First-principles data

crystal, space group, system, method, remark, isotropic ¹³⁹La hyperfine coupling a [MHz], axial ¹³⁹La hyperfine coupling b (A∥ = a + 2b) [MHz]
hexagonal La2O3, P-3m1, "Zn on La's site, charge 0, spin 1/2, about Cs symmetry, nucleus: La with 7 O at 2.32 to 2.84 Å, 5.28 Å from the atom with the most spin, mean of 2 alike", PBEsol on HSE06 geometries, "a lower, rearranged state exists; the isotropic part lacks core polarization", -0.65, 3.44
HfZrO₄ (hafnium zirconium oxide), "Pc, #7", "La_Hf-V_O associate, polar orthorhombic phase, Hf and Zr in alternate (001) planes, charge 0, spin 1/2, on the O site with 2 Hf and 1 Zr at a mean 2.11 Å, about C1 symmetry, nucleus: La with 7 O at 2.30 to 2.82 Å, part of the defect, 3.7 Å from the atom with the most spin", HSE06, the isotropic part lacks core polarization, 368, 42.1
monoclinic ZrO₂, "P2₁/c, #14", "La_Zr-N_O associate, charge +1, spin 1/2, on the O site with 3 Zr at a mean 2.09 Å, about C1 symmetry, nucleus: La with 6 O at 2.24 to 2.44 Å and 1 N at 2.94 Å, part of the defect, 2.94 Å from the atom with the most spin", r2SCAN on HSE06 geometries, the isotropic part lacks core polarization, -3.54, 1.38
monoclinic HfO₂, -, "F_O-La_Hf associate, charge +1, spin 1/2, on the O site with 3 Hf at a mean 2.08 Å, about C1 symmetry, nucleus: La with 6 O at 2.28 to 2.43 Å and 1 F at 2.32 Å, part of the defect, 2.35 Å from the atom with the most spin", PBEsol on HSE06 geometries, the isotropic part lacks core polarization, 90.1, 47.3